crystal  space group  system  theory  remark  result
pseudomorphic Al₀.₂₅Ga₀.₇₅As layer on a GaAs(001) substrate  -  mean line of the regular As atoms inside the Al0.25Ga0.75As in a stack  PBEsol ΔSCF on HSE06 geometries  one small model of the interface; the alloy is an ordered stand-in; includes this model's interface dipole  core-level As 3d binding-energy shift (relative to the mean line inside the GaAs) -0.03 eV
amorphous In-Ga-O with In:Ga = 3:1  -  O atom (bonded to 2 In and 2 Ga; 3.64 Å from the defect) at interstitial H (charge -1; as H on metal; nearest metals In at 1.8 Å, In at 2.0 Å, Ga at 2.8 Å, In at 3.0 Å and Ga at 3.1 Å)  HSE06 on r2SCAN geometries  such values missed their lab check; a learned potential made the glass; usually not the lowest form at this charge  quadrupole coupling C_Q of ¹⁷O -1.99 MHz
Si(001)-(2×1)-H surface with the in-plane lattice strained +3.0% from its unstrained value  -  neutral Sb atom on Si's site, 2.51 nm² supercell  r2SCAN+rVV10  -  mean length of the Sb atom's bonds to the host (in the sixth atomic layer) 2.59 Å; mean length of the Sb atom's bonds to the host (in the ninth atomic layer) 2.58 Å; mean length of the Sb atom's bonds to the host (in the top atomic layer, without that site's H) 2.65 Å
reaction 1/2 [RhCl(CO)2]2(g) + 1/2 SiH4(g) → Rh(s) + 1/2 SiCl2(g) + 2 CO(g) + H2(g)  -  -  rev-vdW-DF2  this method missed its lab check, putting depositions too far uphill  electronic reaction energy 1.50 eV; reaction free energy with each gas at 1 bar (200 °C) -0.31 eV; reaction free energy with each gas at 1 bar (300 °C) -0.65 eV; reaction free energy with each gas at 1 bar (400 °C) -0.99 eV
bare Ru(0001)  -  reaction [C6H6N]* + Ru(cymene)(chd) → [C6H6N]Ru(cymene)* + chd (Ru(cymene)(chd) = (1,3-cyclohexadiene)(p-cymene)ruthenium) at a full inhibitor layer of aniline (bound by aniline → C6H6N* + ½ H2; 1.9 per nm²), 1.57 nm² cell  rev-vdW-DF2//r2SCAN+rVV10  not checked against measurements; a spectator ligand has slipped on or left its metal  reaction energy (from the separated reactants to the separated products) 0.10 eV
Mn_Al substitution at the (101)[010] STGB in θ-CuAl₂  -  number of solute atoms per unit GB area = 1.08 nm⁻²  LDA + Landauer transport  the same calculation in r2SCAN missed its lab check on pure metals' clean boundaries; a lower structure of the clean boundary exists; what a magnetic solute adds depends strongly on the functional; may not be converged  specific resistance added to the clean boundary's 0.060 fΩ m²; specific resistance 0.687 fΩ m²; mean electron reflection probability 41.4 %; Landauer conductance per area 0.6020 ×10¹⁵ S/m²
Ga–As hydrolysis (cluster: Ga(OH)₂(H₂O)-AsH₂, model for: GaAs, reagent and solvent: water)  -  no further explicit waters, etchant at 1 mol/L, hydrolysis  PBE0-D3(BJ)/SMD//B3LYP-D4  this method missed its lab check; the metal has fewer neighbors than in many solids, so may react far more easily than its film; the metal may hold too few waters; ωB97M-V's barriers on metals are below measured ones  Gibbs energy barrier at 25 °C (largest rise from the reactants or any minimum reached first) 81.9 kJ/mol; log10 of the Eyring rate per bond in s⁻¹ (25 °C, in pure water) -1.6
a-Al₂O₃ with an OH site density of 7.2 sites/nm²  -  reaction pyrrole → NC4H4* + H* (by N-H scission), surface cell area 1.11 nm², p = 10 Pa  transition-state theory on r2SCAN+rVV10  this method missed its lab check on sticking probabilities; includes a surface proton's move; one patch of a glass that a learned potential made; the slab has a lower form; with estimated vibrations  log10 of the prefactor of the reaction from the adsorbed state in s⁻¹ (250 °C) 11.5; log10 of the rate constant of the reaction from the adsorbed state in s⁻¹ (250 °C) -0.3
cubic SiC (3C, F-43m) doped with 4.5×10²⁰ cm⁻³ Ge (0.926% of the C sites)  -  periodic dopants in the neutral charge state, lattice vectors of the r2SCAN-relaxed undoped host, spin-orbit effects omitted  LAK on r2SCAN geometries  not checked against measurements; the valence band edge is ill-defined  computed mean energy of the impurity band in the gap (above the valence band edge) 0.25 eV; computed bottom of the impurity band in the gap (above the valence band edge) 0.18 eV; computed top of the impurity band in the gap (above the valence band edge) 0.34 eV; filling of the impurity band in the gap 100 %; share on Ge of the impurity band in the gap 23 %; share on Ge's neighbors of the impurity band in the gap 17 %
h-BN-like bulk AlN (layers kept flat) with 16.7 cat.% B overall and alternating B-containing and B-free basal planes  -  no external stress, supercell composition Al₄₀B₈N₄₈  r2SCAN  not checked against measurements  energy relative to the wurtzite phase 317.3 meV per formula unit
Q³ α-cristobalite SiO₂(101) surface (4.9 SiOH nm⁻²)  -  band of the O-H stretch of OH bonded to Hf (the lower in wavenumber of 2 such; one mode per cell) at the reacting site after the step Hf-O-H* + SiH3(NiPr2) → Hf-O-SiH3* + HNiPr2 (earlier: HfCl4 binds at O-H and loses Cl as HCl, then H2O replaces the grafted group's Cl with OH, releasing HCl (three times)), 1.6 nm² surface cell  r2SCAN+rVV10  not checked against measurements; the product may have lower forms  infrared intensity (per cell, field normal to the surface) 16 km/mol
diamond cubic Si  Fd-3m  Zn on Si's site next to interstitial Cu, charge 0, spin 1/2, about Cs symmetry, nucleus: Zn with 4 Si at 2.27 to 2.55 Å and 1 Cu at 2.32 Å, part of the defect, 2.55 Å from the atom with the most spin  PBEsol on HSE06 geometries  the isotropic part lacks core polarization  isotropic ⁶⁷Zn hyperfine coupling a -0.45 MHz; axial ⁶⁷Zn hyperfine coupling b (A∥ = a + 2b) 5.03 MHz
one sulfur atom on defect-free free-standing single-layer hexagonal BN  -  -  RPBE-D3(0) on r2SCAN+rVV10 geometries  barely checked against measurements  binding energy (at its deepest site, against the free atom, positive if bound) 0.72 eV
amorphous MoO3 with 4.1 OH per nm² (a model of molybdenum's native oxide)  -  reaction O-H* + MoO2Cl2 → O-MoO2Cl* + HCl at a full inhibitor layer of aniline (bound by aniline + OH* → C6H6N* + H2O; 2.7 per nm²), less one molecule per cell,, 1.46 nm² cell  optB88-vdW//r2SCAN+rVV10  not checked against measurements; one patch of a glass that a learned potential made  reaction energy (from the separated reactants to the separated products) -0.32 eV
wurtzite gallium nitride  P6₃mc, #186  Va_Ga, energetically preferred configuration in each charge state  HSE06  the spin is unsure; not checked against measurements  transition level above the valence band top at a hydrostatic volume change of -1.5% (0/-1) 1.466 eV; transition level above the valence band top at a hydrostatic volume change of +1.5% (0/-1) 1.452 eV; transition level above the valence band top at -2% biaxial strain in the (001) plane (0/-1) 1.366 eV; transition level above the valence band top at +2% biaxial strain in the (001) plane (0/-1) 1.382 eV; transition level above the valence band top at -1% strain under uniaxial stress along [100] in the most favourable orientation (0/-1) 1.409 eV; transition level above the valence band top at +1% strain under uniaxial stress along [100] in the most favourable orientation (0/-1) 1.434 eV
gaseous AlCl2(OCH2CF3)⁻  -  doublet, anion of: dichloro(2,2,2-trifluoroethoxo)aluminium  ωB97X-D3(BJ)  -  Hirshfeld charge on the Al atom 0.18 e; Hirshfeld charge on each Cl atom -0.36 e; Hirshfeld charge on the 2,2,2-trifluoroethoxo ligand -0.46 e; Hirshfeld spin population on the Al atom 0.80; Hirshfeld spin population on each Cl atom 0.08; Hirshfeld spin population on the 2,2,2-trifluoroethoxo ligand 0.05